{"compound": "dissociation of gas-phase SnH2F2⁺ into SnHF2⁺ and H", "method": "ωB97M-V//ωB97X-D3(BJ)", "remark": "not checked against measurements", "fragmentation energy at 0 K [eV]": 0.25}
{"compound": "gas-phase dissociation TaCl3(OiPr) → TaCl3 + OiPr", "method": "B2GP-PLYP-D3(BJ)//ωB97X-D3(BJ)", "remark": "not checked against measurements; a ground state's spin is unsure", "BDE at 0 K [eV]": 4.80}
{"compound": "elementary step BHF* + * → BH* + F* on Mo(110)", "method": "rev-vdW-DF2", "remark": "not checked against measurements", "ΔEr (each adsorbed species calculated separately) [eV]": 0.13}
{"compound": "fluorine interstitial defect in amorphous In-Ga-Zn oxide of metal composition In:Ga:Zn = 2:2:1", "system": "charge -1, as a fluoride ion, with F bonded to Zn at 1.96 Å, In at 2.10 Å", "method": "r2SCAN", "remark": "a learned potential made the glass", "harmonic frequency of the defect's highest localized mode with the host clamped [cm⁻¹]": 472, "QTAIM charge of that F atom [e]": -0.80}
{"compound": "dried non-crystalline SiO2 featuring exposed, strained Si sites and free OH groups at an areal density of 1.4 nm⁻²", "system": "Si3H8 adsorbed, 1.45 nm² cell", "method": "transition-state theory on HSE06-D3(BJ)//r2SCAN+rVV10", "remark": "not checked against measurements; one patch of a glass that a learned potential made; the slab has a lower form", "activation energy of non-dissociative desorption at 250 °C (Arrhenius) [eV]": 0.63, "log10[k_des,mol (s⁻¹)] at 150 °C": 9.6, "log10[k_des,mol (s⁻¹)] at 250 °C": 11.1, "log10[k_des,mol (s⁻¹)] at 350 °C": 12.0, "log10[k_des,mol (s⁻¹)] at 450 °C": 12.7}
{"compound": "Si3Ge (P-4m2) with As on 12.5% of the Ge sites (1.5×10²¹ cm⁻³)", "system": "ordered alloy, periodic array of neutral dopants, at the undoped r2SCAN lattice, no spin-orbit coupling", "method": "LAK on r2SCAN geometries", "remark": "the same calculation in HSE06 missed its lab check", "rigid-band optical mass m*_opt along c of the undoped crystal at matched electron density [m_e]": 0.508, "Drude effective mass transverse to the c axis of the dopant-free host with the same number of electrons in rigid bands [m_e]": 0.457}
{"compound": "pentatungsten trisilicide", "space_group": "I4/mcm", "method": "rev-vdW-DF2", "ω_max (no LO–TO splitting) [cm⁻¹]": 451, "phonon zero-point energy [eV per atom]": 0.039, "phonon entropy at 298 K per mole of formula units [J/(mol K)]": 241.6}
{"compound": "amorphous In2O3", "system": "O atom (bonded to 4 In; 3.17 Å from the defect) at an O vacancy holding one H (charge +1; as H on metal; the missing O was bonded to 3 In; nearest metals In at 1.9 Å, In at 2.3 Å, In at 2.4 Å, In at 3.4 Å and In at 4.0 Å)", "method": "r2SCAN", "remark": "such values missed their lab check; a learned potential made the glass", "nuclear quadrupole coupling constant C_Q of ¹⁷O [MHz]": 1.30, "electric field gradient asymmetry parameter": 0.89}